When 60 nm of Ge with 2×10¹⁹ cm⁻³ P on 1×10¹⁸ cm⁻³ Ga, after 10000 s at 633 °C is calculated with r²SCAN solubilities by mass action, with pair-diffusion equations, the active dopant concentration at the surface is 1.77 10¹⁹ cm⁻³.

When 37 nm P-doped Si (7.5×10²⁰ cm⁻³) on B-doped Si (1×10¹⁸ cm⁻³) after annealing at 1250 °C for 0.0018 s with 0.6 times the interstitial concentration is calculated with r²SCAN solubility by mass action in a pair-diffusion simulation, the active dopant concentration at the surface is 32.4 10¹⁹ cm⁻³.